Q: What does ωB97X-D3(BJ) give for gaseous V(NtBu)Br3⁻ (doublet, anion of: tribromo(tert-butylimido)vanadium)?
A: The Hirshfeld charge of the vanadium atom is 0.24 e, the tert-butylimide ligand charge (Hirshfeld) is -0.25 e, the net charge on each Br atom from Hirshfeld population analysis is -0.32 e, the Hirshfeld ρs(V) is 1.07, the Hirshfeld spin population (Nα − Nβ) of the tBuN moiety is -0.18 and the Hirshfeld spin density on each bromine atom is 0.04.

Q: What does ωB97X-D3(BJ) give for gaseous VH(vinyl)3 (name: hydridotrivinylvanadium)?
A: The Hirshfeld charge of the vanadium atom is 0.28 e, the partial charge (Hirshfeld) of the lone H on central V is -0.11 e, the least positive Hirshfeld charge on one vinyl ligand is -0.18 e, the most positive Hirshfeld charge on one vinyl ligand is 0.00 e, the Hirshfeld ρs(V) is 0.95 and the Hirshfeld spin density on the terminal H of the central V atom is -0.01.